Simulation summary

Task: estimate the MACE-MPA-0 (machine-learned potential) result for BaIr2B2 (space group Fddd, #70).
Answer: wavenumber of the lowest-lying optical phonon at the Brillouin zone centre (negative if imaginary) 70.92 1/cm

Task: estimate the PBEsol result for La2W4SiGe3C2 (space group I4mm, #107) (-1.6% uniaxial strain along [110]).
Answer: wavenumber of the lowest-lying optical phonon at the Brillouin zone centre (negative if imaginary) 88.82 1/cm